DFT results

crystal  symmetry  system  theory  remark  γ_surf [J m-2]
(110) CoPd surface  Pmmm  6.4 Å film  DFT (PBEsol)  -  1.91
(111) Cs2SnI6 surface  Fm-3m  20.9 Å film  r2SCAN meta-GGA  doubtful: it includes the strain energy of another functional's geometry  0.06
(110) c-BN surface  -  12.8 Å film  DFT (PBEsol)  doubtful: it includes the strain energy of another functional's geometry  3.14
(11-20) ordered Sc0.5Ga0.5N surface  P3m1  8.4 Å film  PET-OMAD-S (machine-learned potential)  -  1.42
ScTlS2  P63/mmc  (11-20) surface, 7.5 Å film  r2SCAN meta-GGA  -  0.59
(11-20) RbLaO2 surface  R-3m  3.8 Å film  SevenNet-0 (machine-learned potential)  -  0.50
(10-10) wurtzite CuCl surface  -  13.2 Å film  DFT (PBEsol)  doubtful: it includes the strain energy of another functional's geometry  -0.04
krutaite (CuSe2)  -  (001) face, 9.1 Å film  DFT (PBEsol)  -  0.30
(010) Li2CuO2 surface  Immm  5.6 Å film  SevenNet-l3i5 (machine-learned potential)  -  0.57
(100) NaSn2 surface  Fmmm  7.0 Å film  DFT (PBE)  doubtful: it includes the strain energy of another functional's geometry  0.24
(0001) C40 NbSi2 surface  P6_422  11.0 Å film  DFT-LDA  doubtful: it includes the strain energy of another functional's geometry  2.64
(100) NbAs2 surface  C2/m  16.4 Å film  PET-OMAD-S+D3(BJ) (machine-learned potential)  -  2.20